With r2SCAN meta-GGA, we obtain for the copper Σ5(210) boundary with an interstitial oxygen impurity at site #1 a GB expansion e<sub>GB</sub> of 0.703 Å and a specific resistance γ<sub>R</sub> of 1.255 fΩ m².

With r2SCAN meta-GGA, we obtain for a Σ7(123) grain boundary in Mo with P in hole 1 a GB expansion e<sub>GB</sub> of 0.729 Å and a specific resistance γ<sub>R</sub> of 1.011 fΩ m².

With r2SCAN meta-GGA, we obtain for the C-doped Mo Σ3(110) twist GB (interstitial site 1) a GB expansion e<sub>GB</sub> of 0.247 Å and a specific resistance γ<sub>R</sub> of 1.347 fΩ m².

Calculations on the iridium Σ5(210) boundary with an interstitial carbon impurity at site #1 with r2SCAN meta-GGA yield a GB expansion e<sub>GB</sub> of 0.614 Å and a specific resistance γ<sub>R</sub> of 1.021 fΩ m².

With r2SCAN meta-GGA, we obtain for a Σ17(410) boundary in copper whose interstice 3 is occupied by carbon a GB expansion e<sub>GB</sub> of 0.476 Å and a specific resistance γ<sub>R</sub> of 0.521 fΩ m².

With r2SCAN meta-GGA, we obtain for a Σ3(112) twin boundary in Ir with O occupying interstitial position 1 a GB expansion e<sub>GB</sub> of 0.594 Å and a specific resistance γ<sub>R</sub> of 0.662 fΩ m².

Calculations on a Σ9(114) grain boundary in Mo with S in hole 2 with r2SCAN meta-GGA yield a GB expansion e<sub>GB</sub> of 0.785 Å and a specific resistance γ<sub>R</sub> of 1.161 fΩ m².

With r2SCAN meta-GGA, we obtain for a Σ5(210) grain boundary in Ir with N in hole 1 a GB expansion e<sub>GB</sub> of 0.684 Å and a specific resistance γ<sub>R</sub> of 0.879 fΩ m².